First-principles data

SnCd2Se2Te (P-3m1), on the lattice of SnGe2Se2Te / RPBE / calculated VBM–CBM gap: 0.00 eV
H2CdO2, 2D slab / PET-OMat-S (machine-learned potential) / lowest ω_opt(Γ) (< 0 if imaginary): 205.6 cm⁻¹